First-principles data

Compound, Symmetry, Case, Functional, Remark, Result, lab value
γ-nickel orthosilicate, -, "Te_Ni, on 1 of 8 sublattice sites", hybrid DFT (HSE06), -, ΔE_sub 5.78 eV, -
HfTi2SiO8, Cmm2, "(010) slab, thickness t = 9.7 Å", DFT (LDA), doubtful: it includes the strain energy of another functional's geometry, surface energy σ 1.20 J/m2, -
Mg2GeO4, Fd-3m, "Te substituting for Mg, 1 in 16", PBE0, doubtful, calculated maximum gap around the Fermi energy 2.570 eV, "Mg2GeO4 (spinel, Fd-3m): optical gap = 5.1 eV (film, spectroscopic ellipsometry)"
CrIr2Rh, Ama2, "(100) slab, thickness t = 8.5 Å", r²SCAN+rVV10, doubtful: it includes the strain energy of another functional's geometry, surface energy σ 2.73 J/m2, -
Al3GaSb2As2, Amm2, -, DFT (LDA), -, atomic volume 26.8 Å^3/atom, -
LaScAl2, P4/mmm, -, DFT-PBEsol, -, DOS within ~0.4 eV of EF 0.610 states/eV per atom; polycrystalline shear modulus in the Voigt-Reuss-Hill approximation 38.18 GPa; VRH-averaged elastic modulus E 95.78 GPa; elastic stiffness constant C11 80.00 GPa; elastic stiffness constant C12 56.41 GPa; elastic stiffness constant C13 51.92 GPa, -
WIr2In, P4/mmm, "Pb_In, on 1 of 8 sublattice sites", r²SCAN+SOC, -, DOS within ~0.4 eV of EF 0.473 states/eV per atom, -
Mg3La4Ag, P4/mmm, "V_Ag (q = 0), periodic cell with 32 atoms", DFT (r2SCAN), -, DOS within ~0.4 eV of EF 1.039 states/eV per atom, -